DFT (r2SCAN) predicts that the (001) surface plane of orthorhombic perovskite sodium uranate(V) has an E_surf of 1.09 J/m².
DFT (r2SCAN) predicts that a tetragonal ZnGaAlS4(102) slab (I-4) has an E_surf of 0.71 J/m².
DFT (r2SCAN) gives a tetragonal Nb3Al2(111) slab (P4/mbm) an E_surf of 2.46 J/m².
DFT (r2SCAN) gives a C49 titanium disilicide(010) slab (Cmcm) an E_surf of 1.80 J/m².
DFT (r2SCAN) predicts that a bcc iron(110) slab has an E_surf of 2.52 J/m². As measured, Fe (bcc, Im-3m) has a mean surface energy of 2.1 J/m².
DFT (r2SCAN) predicts that a triclinic Mn13Ge2(1-10) slab (P-1) has an E_surf of 1.43 J/m².
DFT (r2SCAN) gives the (11-24) surface of Li4MgGe (P6/mmm) an E_surf of 0.72 J/m².
DFT (r2SCAN) gives the (103) surface of CuAl2-type Ta2Ni (I4/mcm) (no spin) an E_surf of 3.03 J/m².
DFT (r2SCAN) gives a tetragonal TaIr2Zn(114) slab (I4/mmm) an E_surf of 2.63 J/m².
DFT (r2SCAN) predicts that a LT-TiPtGe(111) slab has an E_surf of 1.77 J/m².
r2SCAN+rVV10 gives a monoclinic RbLa(SeO3)2(111) slab (C2/c) an E_surf of 0.51 J/m².
r2SCAN+rVV10 predicts that the (203) surface plane of orthorhombic fluorine (F) (Cmce) has an E_surf of 0.13 J/m².
r2SCAN+U gives the (111) surface of Sr2CrSbO6 (C2/m) an E_surf of 1.49 J/m².
r2SCAN+U predicts that the (111) surface of Fe2Ti2O7 (C2/m) has an E_surf of 0.88 J/m².
r2SCAN+rVV10 gives the (10-10) surface of SrCaP2 (P-62m) an E_surf of 1.13 J/m².
DFT (r2SCAN) gives a tetragonal Li2MgHfO4(101) slab (I-4m2) an E_surf of 1.18 J/m².